First-principles data

1. rhombohedral ZnGa3HfN5 (space group R3m): r2SCAN+rVV10 mass density 7.50 g/cm³, formation energy ΔE_cp relative to the most competing phases 8 meV per atom, cohesive energy 5.06 eV per atom
2. alpha-Al2O3 (space group R-3c), (0001) surface: DFT (r2SCAN) surface energy 1.88 J/m2 [experiment: Al2O3 (R-3c): mean surface energy = 1 J/m² (from equilibrium with liquid nickel, sessile drop)]
3. tetragonal CdZn2InO4 (space group I-42m): DFT (r2SCAN) mass density 6.23 g/cm³, formation energy ΔE_cp relative to the most competing phases 154 meV per atom, cohesive energy 3.61 eV per atom, density of states at the Fermi energy 0.12 per eV per atom
4. Fe2CoNi (space group Fm-3m), compare: mixture: PBEsol against the same mixture relaxed again energy above the competing phase assemblage at the GGA-PBEsol level 100 meV per atom
5. monoclinic V2O5 (space group P21/m): r2SCAN+U bulk modulus 33 GPa [experiment: V2O5 (Pmmn): bulk modulus = 50 GPa]
6. orthorhombic Sc5Tc3B4 (space group Pmmm): DFT (r2SCAN) formation enthalpy -0.43 eV per atom
7. tetragonal YOI (space group P4/nmm): r2SCAN+rVV10 average volume per atom 23.6 Å³/atom
8. rhombohedral Ta2Ni4Al (space group R-3m): r2SCAN, with independent particles Im(ñ) of the film at 365 nm 2.76, n_film(365 nm) 3.04